DFT results

compound; symmetry; system; theory; density of states within about 0.4 eV of the Fermi level [states/eV per atom]
C4Hf2NbTa; I4/mmm; neutral N at an interstitial site, supercell of 32 atoms; DFT-r2SCAN; 0.262
Sc4AsSb3; Cmmm; Bi substituting for As, 1 in 4; DFT (LDA); 0.217